cubic yttrium oxide, O-Si pair (O<sub>i</sub>–Si<sub>Y</sub>), charge -1, C1 symmetry, local vibrational mode: the 2nd highest of 5 found about its light atoms / r2SCAN / fractional contribution of the defect's silicon atom to the kinetic energy of the mode 0.43 / KE(O)/KE(mode) for O at 1.65 Å from defect Si (higher ratio of 2 such atoms) 0.24 / fractional contribution to the kinetic energy of the mode from one oxygen atom located 1.66 Å from the defect silicon 0.23 / proportion of the vibrational mode's kinetic energy carried by an O neighbour 1.65 Å away from the Si of the defect (lesser share of 2 such neighbours) 0.06 / vibration angle of the defect's Si atom from a ⟨110⟩ direction 15 degrees